Calculated properties

CoRu7 (Fm-3m) | DFT-r2SCAN | density 12.08 g/cm³ | mean distance to the nearest neighbour 2.651 Å | lattice constant a 7.497 Å | mean distance from the Ru site to its 12 nearest neighbours 2.651 Å
TaCoIr2 (I-4m2) | DFT-r2SCAN | density 18.54 g/cm³ | mean distance to the nearest neighbour 2.688 Å | lattice constant a 3.802 Å | lattice constant c 7.740 Å | mean distance from the Co site to its 12 nearest neighbours 2.704 Å
Mg5S2Se2Te (R3m, no. 160) | DFT-r2SCAN | density 2.994 g/cm³ | mean distance to the nearest neighbour 2.524 Å | lattice constant a 4.197 Å | lattice constant c 51.40 Å | mean distance from the Mg site to its 4 nearest neighbours 2.574 Å
lithium barium titanium oxide (LiBa2TiO6) (Fm-3m, no. 225) | DFT-r2SCAN | density 5.245 g/cm³ | mean distance to the nearest neighbour 2.148 Å | lattice constant a 8.137 Å | mean distance from the Ti site to its 6 nearest neighbours 1.942 Å
ScZr2AgCu2Al3 (Amm2, no. 38) | DFT-r2SCAN | density 5.803 g/cm³ | mean distance to the nearest neighbour 2.623 Å | lattice constant a 4.080 Å | lattice constant b 11.46 Å | lattice constant c 6.652 Å | mean distance from the Ag site to its 9 nearest neighbours 2.713 Å
GeNb3C3Sn (Pmm2) | r2SCAN+rVV10 | density 6.257 g/cm³ | mean distance to the nearest neighbour 2.149 Å | lattice constant a 3.469 Å | lattice constant b 3.484 Å | lattice constant c 11.11 Å | mean distance from the Nb site to its first shell of neighbours 2.082 Å
copper oxide (CuO) (P4_2/mmc, no. 131) | DFT-r2SCAN | density 6.125 g/cm³ | mean distance to the nearest neighbour 1.936 Å | lattice constant a 2.897 Å | lattice constant c 5.139 Å | mean distance from the Cu site to its 4 nearest neighbours 1.936 Å; vs measured: CuO (tenorite, C2/c): density 6.4 g/cm³
MgZnSSe (P4/mmm, no. 123) | DFT-r2SCAN | density 4.551 g/cm³ | mean distance to the nearest neighbour 2.617 Å | lattice constant a 3.702 Å | lattice constant c 5.345 Å | mean distance from the Zn site to its 6 nearest neighbours 2.636 Å
hafnium zirconium vanadium germanide (HfZrV2Ge2) (I4mm, no. 107) | DFT-r2SCAN | density 8.591 g/cm³ | mean distance to the nearest neighbour 2.650 Å | lattice constant a 3.719 Å | lattice constant c 14.45 Å | mean distance from the V site to its 8 nearest neighbours 2.622 Å
AlLaSn (I4/mmm) | DFT-r2SCAN | density 5.873 g/cm³ | mean distance to the nearest neighbour 3.113 Å | lattice constant a 4.554 Å | lattice constant c 15.52 Å | mean distance from the Al site to its 12 nearest neighbours 3.182 Å
ordered Bi2Se0.5Te2.5 (C2/m, no. 12) | r2SCAN+D3(BJ) | density 7.582 g/cm³ | mean distance to the nearest neighbour 3.070 Å | lattice constant a 20.96 Å | lattice constant b 4.346 Å | lattice constant c 7.522 Å | β of the conventional cell 96.89 °
Al4N3P (Cm, no. 8) | DFT-r2SCAN | density 2.982 g/cm³ | mean distance to the nearest neighbour 1.958 Å | lattice constant a 12.07 Å | lattice constant b 3.292 Å | lattice constant c 5.705 Å | β of the conventional cell 117.3 °